Calculated properties

According to r2SCAN, Eu2NaSbO6 (R3) has a largest atom-resolved magnetic moment of 6.02 μ_B, a magnetization of 1.01 T and an energy of the lowest non-ferromagnetic order relative to the ferromagnetic state of 4 meV per magnetic atom.

At the r2SCAN level, L10-ordered IrMn shows a largest atom-resolved magnetic moment of 3.42 μ_B, a magnetization of 0.00 T, a magnitude of the spin polarisation P at the Fermi energy of 0.0 % and an energy of the lowest non-ferromagnetic order relative to the ferromagnetic state of -185 meV per magnetic atom.

According to r2SCAN, RuLiO3 (R-3) has a largest atom-resolved magnetic moment of 1.29 μ_B, a magnetization of 0.00 T and an energy of the lowest non-ferromagnetic order relative to the ferromagnetic state of -214 meV per magnetic atom.

According to PBE, Ba6Fe3Ge5Te5 (R-3m) has a largest atom-resolved magnetic moment of 1.89 μ_B, a magnetization of 0.11 T, a magnitude of the spin polarisation P at the Fermi energy of 4 % and an energy of the lowest non-ferromagnetic order relative to the ferromagnetic state of 0.0 meV per magnetic atom.

At the PBE level, cubic V2FeO4 shows a largest atom-resolved magnetic moment of 3.11 μ_B, a magnetization of 0.00 T, a magnitude of the spin polarisation P at the Fermi energy of 100 % and an energy of the lowest non-ferromagnetic order relative to the ferromagnetic state of -188 meV per magnetic atom. Experimentally, it has a saturation moment per atom of 0.151 μB (spinel).

According to r2SCAN, WNpB4 (Pbam) (remark: the magnetic order is undecided) has a largest atom-resolved magnetic moment of 3.10 μ_B, a magnetization of 0.00 T, a magnitude of the spin polarisation P at the Fermi energy of 0.0 % and an energy of the lowest non-ferromagnetic order relative to the ferromagnetic state of -39 meV per magnetic atom.

According to r2SCAN, Cu2FeBaAs2 (Cmcm) has a largest atom-resolved magnetic moment of 2.91 μ_B, a magnetization of 0.00 T, a magnitude of the spin polarisation P at the Fermi energy of 0.0 % and an energy of the lowest non-ferromagnetic order relative to the ferromagnetic state of -300 meV per magnetic atom.

At the r²SCAN+U level, V3LiO6 (P1) shows a largest atom-resolved magnetic moment of 1.44 μ_B, a magnetization of 0.48 T and an energy of the lowest non-ferromagnetic order relative to the ferromagnetic state of 10 meV per magnetic atom.

At the PBE level, MnP-type FeAs (Pnma) shows a largest atom-resolved magnetic moment of 1.12 μ_B, a magnetization of 0.00 T, a magnitude of the spin polarisation P at the Fermi energy of 0.0 % and an energy of the lowest non-ferromagnetic order relative to the ferromagnetic state of -40 meV per magnetic atom. Experiment gives it an ordered moment of 0.51 μB (MnP type, for Fe, double helix).

According to r²SCAN+U+rVV10, BaCo2O3 (Imm2) has a largest atom-resolved magnetic moment of 2.42 μ_B, a magnetization of 0.00 T and an energy of the lowest non-ferromagnetic order relative to the ferromagnetic state of -62.5 meV per magnetic atom.

At the r2SCAN level, VCu2O4 (I41/amd) shows a largest atom-resolved magnetic moment of 0.39 μ_B and a magnitude of the spin polarisation P at the Fermi energy of 0.0 %.

According to r2SCAN, GaIr4Co2W (P4/mmm) has a largest atom-resolved magnetic moment of 1.70 μ_B, a magnetization of 0.00 T and a magnitude of the spin polarisation P at the Fermi energy of 0.0 %.